compound	system	functional	remark	stable charge state q at EF = EV (amorphous Si3N4) [e]	stable charge state at the CBM of amorphous Si3N4 [e]
N vacancy near the interface of SiO2 on Si3N4 (model 2)	interface 2, depth 6.3 Å into a-Si3N4, 3 silicon neighbors	HSE06	one site in one model; shallow levels aren't counted; its rebonding leaves an atom further out short of a bond; the defect moves or rebonds away from this site	3	-3